Calculated properties

Compound & Symmetry & Theory & Energy of mixing from CuHg2GaSe4 and CuCd2GaSe4 in the I-42m structure [meV/atom] \\
\hline
Cu2CdHg3Ga2Se8 & C2, No. 5 & PBEsol & 0.305 \\